Calculations on Ba4 Br3 N1 [Pmn2₁] with r²SCAN+rVV10 yield a number of electrons in occupied 5p states per Ba atom of 5.9, a mean energy of the filled barium 5p states measured from the valence band edge of -14.15 eV, a number of electrons in occupied 2p states per N atom of 4.7, a mean energy of the filled nitrogen 2p states measured from the valence band edge of -1.89 eV, a number of electrons in occupied 4p states per Br atom of 5.7 and a mean energy of the filled bromine 4p states measured from the valence band edge of -5.09 eV.